Calculated properties

[HSE06] CdZn2STe2 in Cm: computed minimum direct band gap = 1.628 eV
[PBE] Al2NP in P3m1: atomic volume = 15.3 A^3/atom
[SevenNet-0+D3(BJ) (machine-learned potential)] GaLi3SrTe4 in P-43m: polycrystalline P-wave velocity = 3.046 km s⁻¹, aggregate shear-wave velocity V_S = 1.562 km s⁻¹, Debye temperature from elastic constants = 166.2 K
[r2SCAN] rock-salt yttrium monoselenide, (001)-plane biaxial strain: +2.4% (remark: without LO-TO splitting): top zone-centre optical mode = 216 cm^-1
[PET-OMat-S (machine-learned potential)] MgSn in R-3m (remark: doubtful: it relaxed to a cell whose proportions differ from the given one's by over 8%; without LO-TO splitting): top zone-centre optical mode = 227 cm^-1
[PBEsol] Al4NP2As in R3m: density ρ = 2.929 g/cm3, mean nearest-neighbour distance = 2.206 Å, a = 3.717 Å, c = 36.80 Å, average distance from the Al site to its first coordination shell = 2.282 Å
[PBEsol] B2 AuLi (remark: without LO-TO splitting): top zone-centre optical mode = 354 cm^-1
[CHGNet 0.3.0 (machine-learned potential)] HfMnO6Sr2 in P4/mmm (remark: not the ground state; without LO-TO splitting): top zone-centre optical mode = 646 cm^-1